DFT results

amorphous InGaZnO4 (cooled at 270 K/ps), In atom (bonded to 6 O at 2.07 to 2.35 Å), defect-free, quenched sample 6; r2SCAN (remark: such values missed their lab check, which had only other elements; a learned potential made the glass); C_Q(¹¹⁵In): 275 MHz; EFG tensor asymmetry: 0.53